Computed values

crystal & space group & theory & mean atomic volume [Å³ per atom] \\
\hline
monoclinic Cs2Np2Se6Zr & #12 & r2SCAN+rVV10 & 34.3 \\